Computed values

Formula & Symmetry & Method & Plasma frequency ω$_{p}$ [eV] & rms electron group velocity at E$_{F}$ [×10⁵ m/s] & ρ·λ [×10⁻¹⁶ Ω m²] & Lowest plasma frequency ω$_{p}$ [eV] & Maximum Drude plasma frequency [eV] & Product of bulk resistivity and mean free path (ρ$_{0λ}$) along the optimal axis [×10⁻¹⁶ Ω m²] \\
\hline
Mg$_{3}$Rh$_{2}$IrIn$_{3}$ & P-62m & r²SCAN & 4.82 & 5.94 & 13.1 & 3.83 & 5.25 & 11.4 \\
Cu$_{3}$InTe$_{4}$ & P-4m2 & r2SCAN+rVV10 & 3.04 & 4.68 & 26.2 & 1.99 & 3.45 & 20.4 \\
CaCu$_{2}$In$_{4}$ & Pnma & r²SCAN & 4.20 & 6.67 & 20.5 & 2.46 & 5.72 & 11.6 \\
Sc$_{6}$Ru$_{2}$Al & Immm & r²SCAN & 1.61 & 1.72 & 34.7 & 1.53 & 1.71 & 31.7 \\
Y$_{4}$Ni$_{3}$Ag & Pmm2 & r²SCAN & 3.97 & 4.29 & 14.2 & 2.56 & 4.80 & 9.81 \\
Ag3FeO4 & I-42m & r2SCAN+U & 1.92 & 2.01 & 30.0 & 1.83 & 2.10 & 25.9 \\
ScIr$_{6}$Ga$_{5}$ & Cmmm & r²SCAN & 3.69 & 5.10 & 22.7 & 3.41 & 4.07 & 20.6 \\
Cu$_{3}$Ag & C2/m & r²SCAN & 8.13 & 10.8 & 8.27 & 7.85 & 8.40 & 7.50 \\